Within r2SCAN, nickel substituted for silicon at the (112)[11̄0] symmetrical tilt grain boundary in C11b-structured MoSi₂ (solute at the most compressed Si site of the GB, 1 atom per 0.82 nm²) (remark: not checked against measurements) is found to have a segregation energy from a substitutional site in bulk MoSi2 (negative if bound) of -0.41 eV.